DFT results

HgCdMg$_{2}$Te$_{4}$ (Pm) | PBEsol+D3(BJ) | E$_{form}$: -0.39 eV atom⁻¹
Cu$_{3}$Pt$_{2}$Ba (P6/mmm) | DFT (r2SCAN) | E$_{form}$: -0.31 eV atom⁻¹
Sc2S2Se (R-3m) | PET-OMat-S+D3(BJ) (machine-learned potential) | E$_{form}$: -1.88 eV atom⁻¹
Lu2AgC (R-3m) | r2SCAN+SOC | E$_{form}$: -0.41 eV atom⁻¹
Ti3B2 (P4/mbm) | PET-OMat-S (machine-learned potential) | E$_{form}$: -0.59 eV atom⁻¹
ScK$_{2}$SbTe$_{4}$ (P2/m) | optB86b-vdW | E$_{form}$: -0.92 eV atom⁻¹
ordered In0.5Ga0.25Al0.25P (Amm2) | DFT (LDA) | E$_{form}$: -0.36 eV atom⁻¹
YLa$_{4}$Si$_{2}$O$_{12}$ (Cm) | SevenNet-0 (machine-learned potential) | E$_{form}$: -3.15 eV atom⁻¹
Au$_{4}$PdSr (P$\bar{6}$m2) | optB86b-vdW | E$_{form}$: -0.49 eV atom⁻¹
AlIn$_{6}$As$_{7}$ (I$\bar{4}$m2) | PET-MAD-S 1.6 (machine-learned potential) | E$_{form}$: -0.41 eV atom⁻¹
Au$_{2}$Cs$_{2}$Se$_{3}$S (Amm2) | WC (remark: doubtful: it includes the strain energy of another functional's geometry) | E$_{form}$: -0.58 eV atom⁻¹
GaInPd$_{2}$Ti$_{2}$ (P$\bar{6}$m2) | rVV10 (remark: doubtful: it includes the strain energy of another functional's geometry) | E$_{form}$: -0.45 eV atom⁻¹
Pd2NiSn (Fm-3m) | DFT (r2SCAN) | E$_{form}$: -0.30 eV atom⁻¹
AgYCaS$_{3}$ (C2/m) | SevenNet-l3i5 (machine-learned potential) | E$_{form}$: -1.57 eV atom⁻¹
Ga$_{3}$B$_{2}$Bi$_{5}$ (I$\bar{4}$m2) | vdW-DF2 | E$_{form}$: 0.42 eV atom⁻¹
WMo2Pt (P42/mmc) | SCAN+rVV10 (remark: doubtful: it includes the strain energy of another functional's geometry) | E$_{form}$: -0.15 eV atom⁻¹
SnGa$_{2}$Zn$_{2}$ (P$\bar{3}$m1) | DFT (PBEsol) | E$_{form}$: 0.09 eV atom⁻¹
Al$_{2}$BeTe$_{3}$Se (P1) | rSCAN (remark: doubtful: it includes the strain energy of another functional's geometry) | E$_{form}$: -0.64 eV atom⁻¹
NiCu2Pt (P4/mmm) | optB86b-vdW | E$_{form}$: -0.07 eV atom⁻¹
AuLaBaS$_{2}$Se (Cmcm) | TM (remark: doubtful: it includes the strain energy of another functional's geometry) | E$_{form}$: -1.68 eV atom⁻¹
NiAgNbTa (P4mm) | DFT (PBEsol) | E$_{form}$: 0.07 eV atom⁻¹
Bi$_{2}$SO$_{6}$ (Ccce) | MACE-MPA-0+D3(BJ) (machine-learned potential) | E$_{form}$: -1.64 eV atom⁻¹
Ta$_{2}$K$_{2}$SeS$_{3}$ (P3m1) | PET-OMat-S (machine-learned potential) | E$_{form}$: -1.06 eV atom⁻¹
Al$_{9}$Y$_{2}$Sr (R$\bar{3}$m) | DFT (r2SCAN) | E$_{form}$: -0.38 eV atom⁻¹
Ta$_{2}$LiNaS$_{4}$ (P$\bar{3}$m1) | DFT (LDA) | E$_{form}$: -1.43 eV atom⁻¹
CuWNbTa (P4mm) | DFT (PBEsol) | E$_{form}$: 0.05 eV atom⁻¹
Ti$_{2}$NAs (P6$_{3}$/mmc) | PET-OMat-S (machine-learned potential) | E$_{form}$: -1.31 eV atom⁻¹
Ta2V2WMo (P4mm) | r2SCAN+rVV10 | E$_{form}$: -0.07 eV atom⁻¹
AlIn$_{4}$Sb$_{5}$ (Imm2) | hybrid DFT (HSE06) (remark: doubtful: it includes the strain energy of another functional's geometry) | E$_{form}$: -0.24 eV atom⁻¹
ZrTi$_{2}$Mg (P4mm) | PET-MAD-S 1.6 (machine-learned potential) | E$_{form}$: 0.07 eV atom⁻¹
Al$_{3}$Ni$_{2}$Rh (P$\bar{3}$m1) | DFT (LDA) | E$_{form}$: -0.79 eV atom⁻¹
HfYP$_{2}$ (R$\bar{3}$m) | r2SCAN+SOC | E$_{form}$: -1.65 eV atom⁻¹